Crystal & Space group & Case & Theory & Remark & Result \\
\hline
CdAt2 & P-3m1 & - & rev-vdW-DF2 & - & E_form -0.61 eV atom⁻¹ \\
SrCa2Al & P4mm & (110) surface, 8.2 Å film & AM05 & doubtful: it includes the strain energy of another functional's geometry & surface energy 0.67 J m-2 \\